1. (101)[010] symmetric tilt grain boundary in C11b MoSi2, tensile test normal to the boundary, 0 K, zero in-plane strain, 30-site bicrystal, min. width 3.2 Å, GB separation 15 Å, 450 eV cutoff, strain defined on the clean bicrystal length: r2SCAN meta-GGA distance between the Si-Si neighbours that the load stretches most (at 0% strain) 3.10 Å, radius of the largest void, to the nearest nucleus (at 0% strain) 2.1 Å